Computed values

1. Ga<sub>5</sub>Mg<sub>6</sub>N (space group R-3c, #167), point defect Ga<sub>Mg</sub><sup>×</sup>, vs. pure elements, 24 atoms/cell: r²SCAN+SOC (remark: doubtful: it includes the strain energy of another functional's geometry) defect formation energy 1.12 eV
2. PdV<sub>2</sub> (space group Fd-3m, #227), point defect v<sub>Pd</sub><sup>×</sup>, supercell size: 24 atoms, chemical potential limit: V-rich: HSE06 (remark: doubtful: it includes the strain energy of another functional's geometry) defect formation energy 4.02 eV
3. Ni<sub>2</sub>ZrSc (space group Fm-3m, #225), point defect Zr<sub>Ni</sub><sup>×</sup>, vs. pure elements, 32 atoms/cell: PET-OMat-S (machine-learned potential) defect formation energy 2.34 eV
4. Mg5Ta3N8 (space group R-3m), neutral Ta vacancy, 32-atom cell, from the pure elements: BEEF-vdW (remark: doubtful: it includes the strain energy of another functional's geometry) defect formation energy 7.94 eV
5. Ti<sub>6</sub>CO<sub>2</sub> (space group Pnnm, #58), point defect V<sub>Ti</sub><sup>×</sup> (site 1 of 2), vs. pure elements, 36 atoms/cell: PBEsol defect formation energy 3.44 eV
6. Cd<sub>7</sub>STe<sub>6</sub> (space group R3m, #160), point defect V<sub>Te</sub><sup>×</sup> (site 3 of 6), vs. pure elements, 42 atoms/cell: HSE06 (remark: doubtful: it includes the strain energy of another functional's geometry) defect formation energy 2.79 eV
7. MnAl5 (space group P21/m), neutral Al interstitial, 36-atom cell, Al-rich: SevenNet-l3i5 (machine-learned potential) (remark: doubtful: it relaxed to a cell whose proportions differ from the given one's by over 8%) defect formation energy 1.89 eV
8. Rh<sub>4</sub>YSr<sub>2</sub>Sb<sub>3</sub> (space group P-4m2, #115), point defect Sb<sub>i</sub><sup>×</sup>, vs. pure elements, 30 atoms/cell: HSE06 (remark: doubtful: it includes the strain energy of another functional's geometry) defect formation energy 0.73 eV
9. GaIn<sub>5</sub>P<sub>4</sub>Sb<sub>2</sub> (space group C222, #21), point defect Sb<sub>P</sub><sup>×</sup>, vs. pure elements, 24 atoms/cell: LDA (remark: doubtful: it includes the strain energy of another functional's geometry) defect formation energy 0.18 eV
10. Ru<sub>3</sub>Ta<sub>2</sub> (space group I4/mmm, #139), point defect V<sub>Ta</sub><sup>×</sup>, supercell size: 25 atoms, chemical potential limit: Ru-rich: PET-MAD-S 1.6 (machine-learned potential) defect formation energy 2.36 eV
11. Ti<sub>2</sub>Hf<sub>3</sub>Sb<sub>3</sub> (space group P6<sub>3</sub>/mcm, #193), point defect Hf<sub>Ti</sub><sup>×</sup>, vs. pure elements, 32 atoms/cell: MACE-MPA-0 (machine-learned potential) defect formation energy 0.27 eV
12. La<sub>3</sub>P<sub>2</sub>S (space group P-3m1, #164), point defect P<sub>S</sub><sup>×</sup>, vs. pure elements, 54 atoms/cell: PET-OMAD-S (machine-learned potential) defect formation energy 1.43 eV
13. In<sub>4</sub>CuPd (space group I422, #97), point defect V<sub>Cu</sub><sup>×</sup>, vs. pure elements, 24 atoms/cell: mBEEF (remark: doubtful: it includes the strain energy of another functional's geometry) defect formation energy 0.48 eV
14. ordered In<sub>0.875</sub>Al<sub>0.125</sub>P (space group Fmm2, #42), point defect O<sub>i</sub><sup>×</sup>, vs. pure elements, 32 atoms/cell: PBEsol defect formation energy -2.20 eV
15. MnW<sub>2</sub>B<sub>2</sub> (space group P4/mbm, #127), point defect H<sub>i</sub><sup>×</sup>, vs. pure elements, 30 atoms/cell: HSE06 (remark: not the ground state; doubtful: it includes the strain energy of another functional's geometry) defect formation energy 1.12 eV
16. Rb<sub>2</sub>GeCl<sub>4</sub>Br<sub>2</sub> (space group I4/mmm, #139), point defect V<sub>Ge</sub><sup>×</sup>, vs. pure elements, 36 atoms/cell: PBEsol defect formation energy 6.63 eV